Simulation summary

Compound & Case & Functional & Remark & Frenkel–Kontorova width of a shear-type domain wall [nm] \\
\hline
bilayer of HfSSe (Se-Hf-S from the bottom) on HfSSe (S-Hf-Se from the bottom) sliding from AbC AcB to AbC BaC stacking & stacking listed bottom to top, anions in uppercase & LDA & the same calculation in r2SCAN+rVV10 missed its lab check & 4.31 \\
a bilayer of MoSSe (Se-Mo-S from the bottom) on MoSSe (S-Mo-Se from the bottom) sliding from AbA BcB to AbA CaC stacking & at -2% biaxial strain, sites lettered from the bottom, anions in capitals & LDA & the same calculation in r2SCAN+rVV10 missed its lab check & 4.15 \\